DFT results

- rutile (titanium dioxide), (100) facet, thickness t = 4.6 Å: RPBE (remark: doubtful: it includes the strain energy of another functional's geometry) surface energy 0.30 J/m² [observed: TiO2 (rutile, P42/mnm): mean surface energy = 2.2 J/m² (surface enthalpy)]
- PbRuO₄(100) surface (space group P-42₁m, No. 113), thickness t = 4.7 Å: MACE-MPA-0 (machine-learned potential) surface energy 0.27 J/m²
- ilmenite-type magnesium metastannate(0001) surface, thickness t = 19.0 Å: MACE-MPA-0 (machine-learned potential) surface energy 1.01 J/m²
- MgCdZn3Se5 (space group R3m), (11-20) surface, 4.1 Å film: PET-MAD-S 1.6 (machine-learned potential) surface energy 0.34 J/m²
- Y₂CoAgBi₂(11-20) surface (space group R3m, No. 160), thickness t = 7.0 Å: PET-OMat-S (machine-learned potential) surface energy 0.85 J/m²
- Ta₂MoCN₂(010) surface (space group Amm2, No. 38), thickness t = 9.1 Å: r2SCAN surface energy 3.57 J/m²
- CdGePAs (space group R3m), (11-20) surface, 6.1 Å film: PBE (remark: doubtful: it includes the strain energy of another functional's geometry) surface energy 0.28 J/m²
- LiNbO3-type lithium tantalate(11-20) surface, thickness t = 5.1 Å: PBE (remark: doubtful: it includes the strain energy of another functional's geometry) surface energy 0.90 J/m²
- CaAl₂Ge₂(11-20) surface (space group P-3m1, No. 164), thickness t = 4.2 Å: PBE surface energy 0.75 J/m²
- Hg₅S₂Se₂Te(100) surface (space group Imm2, No. 44), thickness t = 8.7 Å: PBEsol surface energy 0.19 J/m²
- CoNi2Si6 (space group P-3m1), (10-10) surface, 13.2 Å film: PBE surface energy 1.51 J/m²
- wurtzite boron nitride(10-10) surface, thickness t = 11.1 Å: PBE+D2 (remark: doubtful: it includes the strain energy of another functional's geometry) surface energy 2.59 J/m²
- InGa₂PSb₂(010) surface (space group Imm2, No. 44), thickness t = 8.6 Å: WC (remark: doubtful: it includes the strain energy of another functional's geometry) surface energy 0.58 J/m²
- CeFe2Si2 (space group I4/mmm), (101) surface, 3.6 Å film: PET-OMat-S (machine-learned potential) surface energy 1.98 J/m²
- In₂AlAs₃(100) surface (space group I-4m2, No. 119), thickness t = 6.3 Å: PBEsol surface energy 0.67 J/m²
- HfMoN₂(11-20) surface (space group P-6m2, No. 187), thickness t = 4.5 Å: PET-OMat-S (machine-learned potential) surface energy 1.19 J/m²